DFT results

- Ca2Ir2Zn3Al (space group Cm, No. 8): r2SCAN mean Bader charge (Ca) 1.39 e, mean Bader charge (Ir) -2.13 e, mean Bader charge (Zn) -0.01 e, mean Bader charge (Al) 1.49 e